* amorphous SiO2 with 4.1 OH per 100 Å² of surface, HfCl4 adsorbed on a full inhibitor layer of acetic acid (bound by AcOH + OH* → C2H3O2* + H2O; 3.4 per nm²), 1.45 nm² cell: r2SCAN+rVV10 (remark: not checked against measurements; one patch of a glass that a learned potential made; the slab has a lower form) adsorption energy for molecular (undissociated) adsorption, negative if favorable -1.36 eV
* amorphous Si3N4 with 4.3 NH2 and 4.3 NH per nm², dicarbonyl(cyclopentadienyl)(ethyl)ruthenium adsorbed on a full inhibitor layer of acetylacetone (enol) (bound by Hacac + NH2* → C5H7O2* + NH3; 3.4 per nm²), 1.16 nm² cell: r2SCAN+rVV10 (remark: not checked against measurements; one patch of a glass that a learned potential made; the slab has a lower form) adsorption energy for molecular (undissociated) adsorption, negative if favorable -0.67 eV
* pristine W(110), dicarbonyl(methylcyclopentadienyl)(nitrosyl)molybdenum adsorbed on a full inhibitor layer of aniline (bound by aniline → C6H6N* + ½ H2; 2.0 per nm²), less one molecule per cell,, 1.48 nm² cell: optB88-vdW//r2SCAN+rVV10 (remark: not checked against measurements; the adsorbed molecule has taken so much charge that it has all but reacted) adsorption energy for molecular (undissociated) adsorption, negative if favorable -5.44 eV